{"compound": "BaPbTi2O6", "space_group": "P4/mmm", "method": "PBEsol", "remark": "doubtful: it includes the strain energy of another functional's geometry", "ΔHf [eV/atom]": -2.76}